Task: estimate the PET-OMat-S (machine-learned potential) result for the zirconium hafnium tungsten nitride Zr4HfWN6 in C2/m, #12.
Answer: bulk modulus 149 GPa

Task: estimate the r2SCAN result for Ba2VInAl2S8 in P-42m, #111.
Answer: bulk modulus 33 GPa